DFT results

| formula | space group | case | method | remark | calculated electronic band gap [eV] |
|---|---|---|---|---|---|
| (1 0 0) Ba2CaS3 surface | Immm, orthorhombic | 4.3 Å film | HSE06 hybrid DFT | - | 3.1 |
| (1 0 0) YAu surface | Cmcm, orthorhombic | 11.1 Å film | HSE06 hybrid DFT | - | 0.0 |
| (0 0 1) scheelite-type RbO4I surface | - | 9.7 Å film | HSEsol | - | 4.8 |
| (11-20) TiSiC2 surface | R3m, rhombohedral | 7.9 Å film | HSE06 hybrid DFT | doubtful: the cells may differ in a second way, such as a distortion that only some of them made, so their differences needn't come from the stated change | 0.7 |
| (0 1 0) K3Na2I5 surface | Immm, orthorhombic | 13.7 Å film | HSE06 hybrid DFT | - | 4.8 |
| (0 0 1) Pd7Cu4In surface | P-1, triclinic | 13.2 Å film | r2SCAN meta-GGA | - | 0.0 |
| SrHN | I4mm | (110) surface, 13.2 Å film | HISS | - | 2.3 |
| VRh5 | - | film with its surfaces parallel to the (010) planes, about 11 Å thick, with Pd for the outermost Rh | DFT-LDA | - | 0.0 |
| (1 1 0) Sc4PdGa3 surface | P4/mmm, tetragonal | 7.0 Å film | HSE12 | - | 0.0 |
| (1 1 0) Ti5Ni3 surface | P4/mmm, tetragonal | 10.5 Å film | r²SCAN+rVV10 | - | 0.0 |
| CoNi2Sn4 | C2/m | (110) surface, 7.6 Å film | HSE06 hybrid DFT | - | 0.0 |
| Ca2Ni | Pnma | (010) surface, 9.9 Å film | HSE06 hybrid DFT | - | 0.0 |
| (0 0 1) BaAg2HfSe4 surface | I222, orthorhombic | 12.7 Å film | optB88-vdW | - | 1.4 |
| BaAgSi | P63/mmc | (11-20) surface, 10.9 Å film | HSE06 hybrid DFT | - | 0.0 |
| MnPd4 | I4/m | - | DFT-LDA | not the ground state | 0.0 |
| (10-10) Rb2AgCoCl6 surface | P-3m1, trigonal | 5.9 Å film | TM | - | 1.1 |
| TaCo2Ni | - | film with its surfaces parallel to the (100) planes, about 9 Å thick | HSE06 hybrid DFT | - | 0.0 |
| Zr2TiZn3 | P4/mmm | (101) surface, 6.1 Å film | r2SCAN meta-GGA | - | 0.0 |
| MgY2Pd3 | P4/mmm, tetragonal | - | WC | - | 0.0 |
| Pt2NiAgAl6 | P3m1 | (11-20) surface, 4.2 Å film | HSE06 hybrid DFT | - | 0.0 |
| YI3 | R-3, rhombohedral | atomically thin sheet, 2 layers | r²SCAN+rVV10 | - | 3.4 |
| (1 1 0) Hf3ZnO surface | Cmcm, orthorhombic | 6.4 Å film | HSE06 hybrid DFT | - | 0.0 |
| Ba4Si3GeN8 | P-4, tetragonal | - | r²SCAN50 | - | 6.1 |
| (1 0 1) Nb5Al3 surface | I4/mcm, tetragonal | 6.8 Å film | vdW-DF3-opt2 | - | 0.0 |